Calculated properties

## rutile GeO2 (P42/mnm), vacancy of Ge next to a vacancy of O, charge -1, spin 1/2, about Cs symmetry, nucleus: Ge with 6 O at 1.87 to 1.90 Å, 1.9 Å from the atom with the most spin
HSE06 results
CQ(⁷³Ge): 13.5 MHz
EFG asymmetry parameter η: 0.17
atomic spin population (Voronoi partitioning): -0.008 electrons
s contribution to the site's PAW-sphere spin magnetisation: -0.004 electrons
PAW-sphere p spin population of the atom: -0.009 electrons
Nd↑ − Nd↓ in the atom's PAW sphere: -0.001 electrons